crystal; symmetry; measured; theory; result
beta-In2S3; -; band gap 2.1 eV; HISS; band gap calculated with HISS 2.36 eV
Li2C2; Immm; -; HISS; "band gap calculated with HISS 5.15 eV; calculated excess of the smallest direct bandgap over the fundamental bandgap at the HISS level 0.07 eV"
LiCdZnGaO4; Pc; -; HISS; "band gap calculated with HISS 4.02 eV; calculated excess of the smallest direct bandgap over the fundamental bandgap at the HISS level 0.00 eV"
ordered Mg0.75Zn0.25S; Pmn2_1; -; HISS; "band gap calculated with HISS 4.82 eV; calculated excess of the smallest direct bandgap over the fundamental bandgap at the HISS level 0.00 eV"
Tl2GeO3; P6_3/m; -; HISS; "band gap calculated with HISS 3.62 eV; calculated excess of the smallest direct bandgap over the fundamental bandgap at the HISS level 0.09 eV"
MgZn4Al10O20; R3m; -; HISS; "band gap calculated with HISS 4.58 eV; calculated excess of the smallest direct bandgap over the fundamental bandgap at the HISS level 0.02 eV"
Lu2Zn6Th2O6S7; P3m1; -; HISS; "band gap calculated with HISS 1.02 eV; calculated excess of the smallest direct bandgap over the fundamental bandgap at the HISS level 0.00 eV"